With r2SCAN meta-GGA, we obtain for a (101)-oriented ThCr2Si2-type BaCo2As2 surface (top layer half a layer of Ba, then Co) a work function Φ of 2.31 eV.